Compound  Case  Theory  Remark  Result
reaction Mo(CH2CHCH2)Cp(CO)2* → Mo(CH2CHCH2)Cp(CO)* + CO* on Mo(110) precovered with 1.7 CH2CHCH2 per nm²  slab area 1.75 × 10⁻¹⁴ cm² per cell  harmonic transition-state theory on r2SCAN+rVV10//rev-vdW-DF2  the same calculation in rev-vdW-DF2 missed its lab check on clean surfaces' barriers; may be too fast, as any rise to the separated fragments isn't counted  log10 of the reactive sticking coefficient at 300 °C, neglecting site blocking by the layer 0.0
H-transfer step from adsorbed BH2OH to the Ru(0001) surface, BH2OH* → BHOH* + H*  -  harmonic transition-state theory on r2SCAN+rVV10//rev-vdW-DF2  the same calculation in rev-vdW-DF2 missed its lab check on barriers  log10 γ at 300 °C, γ = reaction probability per gas-surface collision 0.0